Simulation summary

rhombohedral AlN<sub>4</sub>ScY<sub>2</sub> (space group R3m), 10% unlike-species pairs, R3m ordering
functional: rev-vdW-DF2
remark: doubtful: it includes the strain energy of another functional's geometry
formation energy per atom: -1.7 eV/atom